Simulation summary

With PET-OMat-S (machine-learned potential), we obtain for the (110) surface of Fe5Sn [C2/m] (14.2 Å thick) an E_surf of 2.12 J/m^2.
With r2SCAN meta-GGA, we obtain for the (001) surface of magnesium orthosilicate [Fddd] (10.8 Å thick) an E_surf of 1.27 J/m^2.
Calculations on the (0001) surface of Ni3In [P63/mmc] (4.2 Å thick) with optB88-vdW (remark: doubtful: it includes the strain energy of another functional's geometry) yield an E_surf of 1.62 J/m^2.
Calculations on the (100) surface of RbAu2AsS4 [I222] (9.3 Å thick) with vdW-DF-C09 (remark: doubtful: it includes the strain energy of another functional's geometry) yield an E_surf of 0.44 J/m^2.